DFT results

* Sn2SrCs2Se4 (C2/m, #12): DFT (PBEsol) bulk elastic modulus 22 GPa
* InNi2La2 (100) (P4/mbm, #127), 7.5 Å film: WC (remark: doubtful) density of states within about 0.2 eV of the Fermi energy 0.730 states/eV per atom
* V2Fe4Ni3Pt3 (I4/mmm): optPBE-vdW density of states within about 0.4 eV of the Fermi energy 0.868 states/eV per atom, spin polarisation near the Fermi level -9.16 %, maximum atom-resolved spin moment 2.606 μ_B
* TaIr2RuSi2 (I4mm): HSE06 hybrid DFT mean atomic volume 14 A^3/atom
* InAl3Ru4La2B2 (I4mm, #107): DFT (PBEsol) formation energy -0.6 eV per atom
* RuW3Ta4 (Pmmm, #47), N_i^0 defect, 32-atom cell, from the pure elements: r2SCAN meta-GGA defect formation enthalpy ΔHf -0.7 eV
* Co3Ta (P6_3/mmc, #194), Rh_Co defect, 1 in 18: DFT (PBEsol) substitutional energy -0.2 eV
* UPS (100) (P4/nmm, #129), 3.7 Å film: MACE-MPA-0 (machine-learned potential) E_surf 0.8 J m⁻²